crystal; symmetry; system; theory; remark; net spin moment of the cell [μB]; largest spin moment on one atom [μB]
WMoSeTe₃; P3m1; neutral Se antisite on the Mo site, 24-atom supercell; rev-vdW-DF2; doubtful; 0.219; 0.024
AlF₃; Pm-3m; neutral Al vacancy, 32-atom supercell; PBE; -; 3; 0.380
Cs₂PtH₆; Fm-3m; substitutional Cr impurity at the Pt site, substituted fraction x = 1/4; PBE; -; 2.03; 2.101
wurtzite AlN; P6₃mc; substitutional Cd impurity at the Al site, substituted fraction x = 1/18; LDA; -; 0.940; 0.114
AgAlSeTe; I2₁2₁2₁; neutral Al antisite on the Te site, 32-atom supercell; PBEsol; doubtful: the moment doesn't fit the electron count, so bands are partly filled on this k-mesh; 0.778; 0.063
ScGeBiTe₄; R3m; substitutional Ti impurity at the Sc site, substituted fraction x = 1/4; r²SCAN+rVV10; -; 0.998; 0.900
MgGeO₃; C2/m; substitutional In impurity at the Ge site, dopant: In, 25%; r²SCAN; -; 1; 0.478
ZnHfF₆; Fm-3m; substitutional Al impurity at the Zn site, substituted fraction x = 1/4; PBE; doubtful; 0.481; 0.142